Calculated properties

## glassy InGaZnO₄, In atom (with a share of the trapped electrons; neighbours O at 2.10, 2.13, 2.15 and 2.20 Å; nearest metal Ga at 2.97 Å; 3.29 Å from the defect) at interstitial H (charge -1; as a hydroxyl; nearest metals Zn at 2.4 Å, Ga at 2.4 Å, Zn at 2.7 Å, In at 3.1 Å and In at 3.3 Å)
DFT-r2SCAN results
remark: a learned potential made the glass; metals trap two of the electrons, and in HSE06 such forms are almost never as stable as charge +1; includes a lasting rearrangement of the glass
change in s-orbital occupation in the atomic sphere relative to the same atom in the defect-free structure: 0.05